Calculated properties

PtBe2 (P4/nmm); r2SCAN; E_f -0.52 eV per atom
ordered TlBr0.5Cl0.5 (R-3m); r2SCAN+rVV10; calculated minimum direct band gap 2.37 eV
chalcopyrite CuGaSe2 (I-42d); r2SCAN with spin-orbit coupling; CB-edge spin splitting Δc from r2SCAN 0.000 meV; r2SCAN Rashba coefficient αR at the CBM 0.10 eV Å; uniaxial spin fraction at the CB edge (r2SCAN) 50 %; overall weight of one spin axis in the CB-edge spin texture with the r2SCAN meta-GGA 50 %; valley splitting Δv of the valence band edge at the r²SCAN level 0.000 meV
MoPO4 (Pnma); r2SCAN+U; maximum local magnetic moment 1.74 μ_B; saturation magnetization 0.00 T; energy advantage of parallel spin alignment over the best alternative arrangement -24 meV per magnetic atom
Ba5Lu2Hf5O18 (P3); HSE06; calculated energy band gap 5.50 eV
Tl3TaS4 (I-43m), start: r²SCAN; G₀W₀@r2SCAN; minimum direct band gap Eg (G0W0 on r2SCAN) 3.64 eV; minimum direct gap minus fundamental gap from G0W0 on top of r2SCAN 0.02 eV; vs lab value: band gap = 2.6 eV
LiBeH3 (Pnma); r2SCAN; magnetization M 0.00 μ_B/atom
Os3As2P4 (Pmn21); r2SCAN; bulk elastic modulus 207 GPa
RbInH2 (Cmcm); r2SCAN; volume per atom 23.8 A^3/atom
Gd3Cu4Ge4 (Immm); r2SCAN; D_calc 8.60 g/cm³; E_hull (compound itself excluded from the hull) -11 meV per atom; cohesion energy 4.57 eV per atom; electronic density of states at the Fermi level N(EF) 0.20 per eV per atom; vs lab value: density = 8.2 g/cm³ (Gd6Cu8Ge8 type)
LuScPt2In (P42/mnm), temperature: 1200; PET-MAD, by classical dynamics; mean αL (300–1200 K) from uMLIP molecular dynamics 13.8 10⁻⁶/K
S2O7I3Cl3 (P1); DD-RSH-CAM with spin-orbit coupling; calculated energy by which the lowest direct gap exceeds the band gap with the DD-RSH-CAM functional 0.07 eV
V2OCl2 (P-3m1); r2SCAN+rVV10; D_calc 3.98 g/cm³; cohesion energy 4.95 eV per atom
cesium chromate (Cmcm); r2SCAN; E_f -2.13 eV per atom; vs lab value: Cs2CrO4 (Pnma): formation enthalpy = -341.57 kcal/mol (298 K)
ReCo2Pd2 (P63/mmc), double counting: fixed, kelvin: 600; PBEsol+DMFT at 600 K with a fixed double counting, paramagnetic; gap in the paramagnetic DMFT spectral function 0.0 eV; correlation-induced mass enhancement calculated with DMFT 1.8; Sommerfeld coefficient γ per formula unit from DMFT 24.9 mJ/(mol K²); maximum persistent local magnetic moment along one axis in the paramagnetic state (DMFT) 0.7 μ_B; maximum DMFT instantaneous local moment √⟨m_z²⟩ 1.63 μ_B
Ti5WSi4 (P4/m); r2SCAN; magnetization M 0.00 μ_B/atom